Calculated properties

mBJ predicts that cubic perovskite thallium manganese fluoride (+1% strain applied along the [001] axis) (remark: doubtful) has an effective mass of electrons of 0.53 mₑ.